- B1 erbium monoarsenide: GGA-PBEsol magnetic moment 1.38 μB per atom
- barium iron tantalate (space group P4/mmm), lattice parameters set to Ba2ScTaO6 values: revPBE density of states within about 0.2 eV of the Fermi level 0.209 states/eV per atom, spin polarisation near the Fermi level -57.11 %, largest spin moment on one atom 3.663 μB
- GeHf2O6 (space group C222): GGA-PBEsol electron effective mass 0.64 electron masses
- BaSrHf2Pd4Bi4 (space group R3m): PET-OMat-S (machine-learned potential) lowest optical phonon at the zone centre (negative if imaginary) 25.84 cm⁻¹